LAK on r2SCAN geometries run on low-density a-InGaZnO₄ (ρ = 5.24 g/cm³), O atom (bonded to 1 In and 2 Ga; 3.83 Å from the defect) at interstitial H (charge +1; as a hydroxyl; nearest metals In at 2.6 Å, Zn at 2.6 Å, Ga at 2.7 Å, In at 2.8 Å and Zn at 2.8 Å) (remark: such values missed their lab check; a learned potential made the glass) finished: ¹⁷O quadrupole coupling constant (C_Q) = 4.12 MHz
r2SCAN run on amorphous InGaZnO_x (In/Ga/Zn molar ratio 1/3/2), O atom (bonded to 1 In and 2 Ga; 3.71 Å from the defect) at interstitial H (charge -1; as H on metal; nearest metals Zn at 1.6 Å, Ga at 2.2 Å, Zn at 2.7 Å, Ga at 2.9 Å and In at 3.0 Å) (remark: such values missed their lab check; a learned potential made the glass; usually not the lowest form at this charge) finished: ¹⁷O quadrupole coupling constant (C_Q) = 5.74 MHz, EFG asymmetry parameter η = 0.44